First-principles data

AgAl3As2Se2 (space group P-4m2) was studied in r²SCAN (remark: signs depend on the cell's orientation), where its piezo coefficient d15 equals 2.8 pC/N and its piezo coefficient d31 equals 0.6 pC/N.
Within r²SCAN, orthorhombic Ca2Si is found to have a mean on-site force constant Φii of Ca of 65 N/m and a mean on-site force constant Φii of Si of 76 N/m.
Within r²SCAN, tetragonal BaSrF4 (space group P4/mmm) (evaluated at temperature T = 300 K) is found to have a phonon thermal conductivity of 5.7 W/m-K, a lattice thermal conductivity κl in the absence of isotopic disorder of 5.7 W/m-K, a lattice thermal conductivity including grain-boundary scattering (100 nm grains) of 3.8 W/m-K, a lattice thermal diffusivity αL of 2.7 mm²/s, a CV per unit volume of 2.12 MJ/(m³ K) and a heat-capacity-weighted anharmonic linewidth (% of frequency) of 2.9.
Zn2CrV3O8 (space group R-3) (at 300 K) was studied in r2SCAN+U, where its median mean free path of heat carriers equals 140 nm, its median vg of heat-carrying phonons equals 3.6 km s⁻¹ and its median lifetime of the phonons responsible for heat conduction equals 35 ps.
Within r2SCAN+SOC, tetragonal Sr4CaTe5 (space group I4/mmm) is found to have an intrinsic S at T = 900 K (DOS scattering model) of -243 uV/K.
Within r²SCAN, WSb2O6 (space group P-1) is found to have an ε∞ of 5.39, an ionic part of the relative permittivity of 33.1, a refr. index of 2.32, a birefringence δ of 0.227, a normal-incidence reflectance below the band gap of 0.158 and an electronic contribution to the polarizability of 18.2 Å³ per formula unit. In experiments on WSb2O6 (tungstibite, P21212), the refractive index is 2.58 (single crystal, at 589 nm, greatest principal value).
Nd3Si2O8Cl (space group C2/c) (at 300 K) was studied in r²SCAN, where its κL,a equals 1.6 W/m-K, its lattice contribution to the b-axis thermal conductivity equals 1.8 W/m-K and its phonon thermal conductivity parallel to c equals 2.0 W/m-K.
Valence-band holes in rhombohedral ScSb3Te6 (space group R-3m) was studied in r2SCAN+SOC (remark: The undoped crystal's own electrons and holes change the coefficient by 10 μV/K or more up to 10¹⁸ per cm³ at 600 K and up to 10¹⁹ at 900 K, and the second set's often at heavier doping and lower temperature too. Those values, of which some even have their sign reversed, hang on the gap, and on giving electrons and holes the same relaxation time. r2SCAN usually makes a gap too narrow. HSE06 gives these bands a gap of 0.87 eV), where its maximum power factor per unit relaxation time (PF/τ) at 300 K equals 18 ×10¹⁰ W/(m K² s), its maximum power factor per unit relaxation time (PF/τ) at 600 K equals 29 ×10¹⁰ W/(m K² s) and its maximum power factor per unit relaxation time (PF/τ) at 900 K equals 34 ×10¹⁰ W/(m K² s).